{"compound": "Mo1 Sn1 Te4", "space_group": "P2/m, No. 10", "method": "WC", "D(E) averaged from about 0.2 eV below to about 0.2 eV above E_F [states/eV per atom]": 0.668}
{"compound": "ordered Ta₀.₅Nb₀.₅P", "space_group": "Pmm2, No. 25", "system": "+1% uniaxial strain along [100]", "method": "DFT (PBEsol)", "D(E) averaged from about 0.2 eV below to about 0.2 eV above E_F [states/eV per atom]": 0.185, "strain energy per atom [meV per atom]": 0.966, "stress along the uniaxial loading direction (positive for tension) [GPa]": 2.182}
{"compound": "ordered SnSe₀.₅Te₁.₅", "space_group": "Pm, No. 6", "system": "on the lattice of Pt2SeTe3", "method": "r2SCAN meta-GGA", "D(E) averaged from about 0.2 eV below to about 0.2 eV above E_F [states/eV per atom]": 0.414}
{"compound": "Be4 Ga1 Re1", "space_group": "F4̄3m, No. 216", "method": "DFT (PBE)", "D(E) averaged from about 0.2 eV below to about 0.2 eV above E_F [states/eV per atom]": 0.539}